Computed values

[DFT (r2SCAN)] monoclinic ZrO2 (space group P21/c), Pd on Zr's site, net spin 0 μB at charge -2 and 1 μB at charge -3 (remark: such values missed their lab check): relaxation energy in charge state -2, from the equilibrium geometry of charge state -3 = 1.13 eV, Huang–Rhys factor for lattice relaxation after the charge-state change -3 → -2, evaluated in charge state -2 = 20, energy of the effective phonon mode at charge -2, 1D configuration coordinate for the -2/-3 transition = 52 meV, relaxation energy in charge state -3, from the equilibrium geometry of charge state -2 = 1.01 eV, Huang–Rhys factor for lattice relaxation after the charge-state change -2 → -3, evaluated in charge state -3 = 19, energy of the effective phonon mode at charge -3, 1D configuration coordinate for the -2/-3 transition = 45 meV